First-principles data

| Formula | Symmetry | Case | Theory | Remark | Result |
|---|---|---|---|---|---|
| SnTaSe2 | No. 187 | - | r2SCAN+rVV10 | - | density 8.17 g/cc; energy relative to competing phases 5 meV per atom; E_coh per atom 5.00 eV/atom; DOS at E_F 0.30 per eV per atom |
| BaGdCl5 | No. 15 | - | a calculation of Ce³⁺'s light (r2SCAN+U ΔSCF and a learned potential's force constants) | - | bandwidth of each component of the Ce³⁺ emission doublet at 300 K 151 meV |
| V8C7 | No. 212 | phosphorus dissolved at low concentration | r2SCAN | - | enthalpy of solution of P 1.80 eV; heat of solution of phosphorus at its solubility limit 2.50 eV; ΔV_rel(P) 10.1 Å³ |
| Bi3GaS6 | No. 36 | - | HSE06 | - | computed band-gap energy 2.14 eV |
| Cu5Si2 | Cmcm | (131) surface | r2SCAN | - | E_vac − E_F 4.55 eV |
| HgCd5O6 | No. 12 | interstitial Si atom | r2SCAN | - | binding energy E_b of one inserted Si atom 2.01 eV; ΔV_rel(Si_i) 55.6 Å³; M_tot(host cell + one Si atom) − M_tot(host cell) 0.00 Bohr magnetons |
| cubic erbium digermanate | - | - | DD-RSH-CAM | 4f levels left out | computed band-gap energy 6.77 eV |
| Li2NiO3 | No. 12 | - | r2SCAN | - | volume per atom 7.9 Å3/atom |
| Be8Sn7GeAs16 | No. 82 | - | r2SCANh | - | computed band-gap energy 1.34 eV |
| Ge3Te2Se | P-3m1 | (10-11) surface | r2SCAN+rVV10 | perhaps lowered by a distortion | surface formation energy 0.37 J m⁻² |
| Sr2LaBiO6 | P21/c | (10-1) surface | r2SCAN+rVV10 | - | surface formation energy 1.14 J m⁻² |
| K8Pb3MgCl16 | No. 12 | - | r2SCAN+rVV10 | - | density 3.07 g/cc; energy relative to competing phases 19 meV per atom; E_coh per atom 3.43 eV/atom |